Calculated properties

formula; space group; system; method; remark; result
PtCo4Nb; #216; +1.5% equibiaxial strain in (001); PBEsol+DMFT; -; theoretical electronic band gap 0.00 eV
Li3Ag5; #123; -; DFT (r2SCAN); -; "lattice parameter a 2.893 Å; lattice parameter c 16.80 Å; theoretical density 6.615 g/cm3; mean nearest-neighbor separation 2.831 Å; longest center-to-vertex distance in the Li coordination polyhedron 3.148 Å"
VCaS3; #36; -; DFT-PBEsol; -; ΔEf -1.24 eV/atom
SnIn2; #225; in the In2Pb lattice; DFT (r2SCAN); -; "mean nearest-neighbor separation 3.171 Å; mean bond length between the Sn site and its 8 nearest neighbours 3.171 Å"
Nb2Ta2CN; #156; -; r²SCAN+rVV10; -; density of electronic states g(E) within roughly 0.2 eV on either side of the Fermi level 0.383 states/eV per atom
RuCu7; Fm-3m; -; PET-OMat-S (machine-learned potential); -; softest optical mode frequency at q = 0 (negative if unstable) 97.20 cm-1
alpha-quartz GeO2; #152; -0.75% axial strain in the [1-100] direction; DFT-PBEsol; -; "energy difference ΔE with respect to the unstrained lattice 0.197 meV atom⁻¹; σ_uniaxial (tensile > 0) -0.356 GPa"
Ni3Pt2CoSi6; #99; -; LAK; doubtful: it includes the strain energy of another functional's geometry; ΔEf -0.31 eV/atom
Mg2BeSeTe2; #44; -; HSEsol; -; "strong-absorption onset (α = 10 μm⁻¹) 4.234 eV; reflectance at 589 nm 18.00 %; refractive index at 589 nm 2.474; optical extinction coefficient at a wavelength of 589 nm 0.000; refractive index at 193 nm 2.176; optical extinction coefficient at a wavelength of 193 nm 2.419"
SnZn2Au8; #12; -; vdW-DF3-opt2; -; density of electronic states g(E) within roughly 0.4 eV on either side of the Fermi level 0.278 states/eV per atom
MnNa2F6; #162; spin-paired calculation; WC; -; energy referenced to the solution from a ferromagnetic initial guess 1946 meV per Mn atom
AlCdPdHf; #216; -; DFT-PBEsol; -; "stiffness matrix element C44 49.28 GPa; νH 0.423"
SbGaO2S; #99; -; DFT-PBEsol; -; static dielectric constant κ 87.8
Ti2Ru4Ni2B; I4/mmm; -; RPA@r²SCAN; doubtful: it includes the strain energy of another functional's geometry; ΔEf -0.38 eV/atom
Cs2TiF2Br4; C2/m; -; DFT-PBEsol; -; average volume per atom 31.4 Å³ per atom
C6H9N3S2; #4; +2.4% equibiaxial strain in (001); HSE12; -; theoretical electronic band gap 3.31 eV